{"compound": "CdAlSbTe", "space_group": "R3m", "method": "HSE06+D3", "calculated E_gap [eV]": 2.01}
{"compound": "Ca2Si2AsP3", "space_group": "C2", "method": "r2SCAN", "average volume per atom [A^3/atom]": 22.3}